Calculations on RbAgI2O6 [No. 6] with GGA-PBEsol (remark: without LO-TO splitting) yield a highest phonon wavenumber at q = 0 (without LO–TO splitting) of 762 1/cm.
Calculations on TaNbCo3Cu [No. 160] with SG4 (remark: without LO-TO splitting) yield a highest phonon wavenumber at q = 0 (without LO–TO splitting) of 392 1/cm.
With HSE, we obtain for Ir4P4TeSe3 [R3] (on the lattice of Ir4As4TeSe3) (remark: without LO-TO splitting) a highest phonon wavenumber at q = 0 (without LO–TO splitting) of 402 1/cm.
Calculations on Ga2Se2Te [No. 109] (-1% uniaxial strain along [001]) with r²SCAN (remark: without LO-TO splitting) yield a highest phonon wavenumber at q = 0 (without LO–TO splitting) of 286 1/cm.
Calculations on V3Te4 [No. 176] with GGA-PBEsol (remark: without LO-TO splitting) yield a highest phonon wavenumber at q = 0 (without LO–TO splitting) of 293 1/cm.
Calculations on Sc2Te [No. 139] (-1.5% biaxial strain in the (001) plane) with HSE (remark: without LO-TO splitting) yield a highest phonon wavenumber at q = 0 (without LO–TO splitting) of 315 1/cm.
With r²SCAN, we obtain for TiOs2Pb [No. 225] (remark: without LO-TO splitting) a highest phonon wavenumber at q = 0 (without LO–TO splitting) of 197 1/cm.
Calculations on LaPd2Au [P4/mmm] with HSE (remark: without LO-TO splitting) yield a highest phonon wavenumber at q = 0 (without LO–TO splitting) of 146 1/cm.
Calculations on In2BiSbSe4 [P2/m] with vdW-DF2 (remark: without LO-TO splitting) yield a highest phonon wavenumber at q = 0 (without LO–TO splitting) of 130 1/cm.
Calculations on Cs2GeP2 [No. 72] (-2.4% biaxial strain in the (100) plane) with GGA-PBEsol (remark: without LO-TO splitting) yield a highest phonon wavenumber at q = 0 (without LO–TO splitting) of 365 1/cm.
With GGA-PBEsol, we obtain for Ru3Al5 [No. 99] (remark: without LO-TO splitting) a highest phonon wavenumber at q = 0 (without LO–TO splitting) of 347 1/cm.
With GGA-PBEsol, we obtain for BaHBrCl [No. 6] (at 4 GPa) (remark: without LO-TO splitting) a highest phonon wavenumber at q = 0 (without LO–TO splitting) of 4122 1/cm.